V_O–H complex near the a-Al2O3/a-InGa3Zn2O8 interface, a-Al2O3 side of interface 1, d = 1.2 Å / r²SCAN (remark: one site in one model; a nearby site is lower; a lower state of another sort isn't counted; includes a wider rearrangement of the stack; a lower structure may be missing; the passivant doesn't stay bonded at the defect; its depth differs with its charge; not checked against measurements) / detachment energy of hydrogen as a free atom when the Fermi level lies at the valence band edge of amorphous InGa3Zn2O8: 4.59 eV / binding energy of H relative to a free H atom (positive if bound), Fermi level at midgap of amorphous InGa3Zn2O8: 3.73 eV / energy gain on capture of a free H atom (positive if bound), Fermi level at the a-InGa3Zn2O8 conduction band minimum: 2.88 eV
gas-phase reaction SiMe3(vinyl) → SiMe3 + vinyl / CCSD(T)//PBE0-D3(BJ) (remark: not checked against measurements) / BDE_298: 418.2 kJ mol⁻¹